Computed values

Calculations on Na substituting for Ca in Ca2SnO4 (Pbam) (1 in 8) with DFT (PBEsol) yield a net spin moment of the cell of 0.997 μB and a largest spin moment on one atom of 0.125 μB. Calculations on substitutional Fe on the In site (Fe_In) (site 1 of 2) in cubic indium(III) oxide (1 out of 16) with DFT (PBEsol) yield a net spin moment of the cell of 5 μB and a largest spin moment on one atom of 3.952 μB. Calculations on substitutional Mo on the Nb site (Mo_Nb) in cubic double perovskite strontium aluminum niobate (1 out of 4) with DFT (PBEsol) yield a net spin moment of the cell of 1 μB and a largest spin moment on one atom of 0.531 μB. Calculations on Ge substituting for In in wolframite-type InVO4 (P2/c) (1 in 4) with DFT (r2SCAN) yield a net spin moment of the cell of 1 μB and a largest spin moment on one atom of 0.808 μB. With DFT-LDA, we obtain for substitutional Ti on the Bi site (Ti_Bi) in monoclinic Li2YBiTe4 (P2/m, No. 10) (1 out of 4) a net spin moment of the cell of 1 μB and a largest spin moment on one atom of 0.958 μB. With SOGGA, we obtain for substitutional Ru on the Mg site (Ru_Mg) in orthorhombic MgVO3 (Cmcm, No. 63) (1 out of 6) a net spin moment of the cell of 6 μB and a largest spin moment on one atom of 1.071 μB. With r2SCAN+D3(BJ), we obtain for a neutral As self-interstitial (As_i) in monoclinic HfAsO4F (C2/m, No. 12) (28-atom simulation cell) a net spin moment of the cell of 1 μB and a largest spin moment on one atom of 0.198 μB. Calculations on substitutional P on the O site (P_O) in monoclinic Li5AuO4 (C2/m, No. 12) (1 out of 16) with BEEF-vdW yield a net spin moment of the cell of 1 μB and a largest spin moment on one atom of 0.338 μB. With DFT (PBEsol), we obtain for substitutional Ge on the Al site (Ge_Al) in monoclinic HAlSO5 (C2/c, No. 15) (1 out of 4) a net spin moment of the cell of 1 μB and a largest spin moment on one atom of 0.282 μB. With DFT (PBEsol), we obtain for substitutional Ag on the Hg site (Ag_Hg) in triclinic SrHgAs2O7 (P-1, No. 2) (1 out of 4) a net spin moment of the cell of 1 μB and a largest spin moment on one atom of 0.457 μB. With DFT (PBEsol), we obtain for substitutional Pb on the Al site (Pb_Al) (site 2 of 2) in rhombohedral Ga3AlAs4 (R3m, No. 160) (1 out of 6) (remark: doubtful: it relaxed to a cell whose proportions differ from the given one's by over 8%) a net spin moment of the cell of 0.374 μB and a largest spin moment on one atom of 0.044 μB. With r2SCAN+rVV10, we obtain for Ta substituting for Al in rhombohedral LaAlO3 (R-3c) (1 in 8) a net spin moment of the cell of 2 μB.